Within r2SCAN+rVV10, an N atom (bonded to 2 C and Si, and to Hf of the surface) of intact adsorbed SiH3(NMe2) on hydroxylated monoclinic HfO<sub>2</sub> (-111) facet with 2.3 terminal OH and 2.3 μ-OH groups per nm² (adsorbed at a surface density of 0.76 × 10¹⁴ per cm²) is found to have a d<sub>min</sub>(N–C) of 1.47 Å, a longest N-C bond distance of 1.48 Å, an interatomic distance between bonded N and Si atoms of 1.86 Å, a bond length between adsorbate N and surface Hf of 2.50 Å and a vertical offset Δz from the highest non-H atom of the pre-adsorption surface of 0.6 Å.